First-principles data

1. AsCsF7Sb (space group #4): HSE06 calculated smallest valence-to-conduction band separation at the same k-point 5.93 eV
2. Co2FeO4 (iron cobaltite) (space group #74): r²SCAN+U volume 10.1 A^3/atom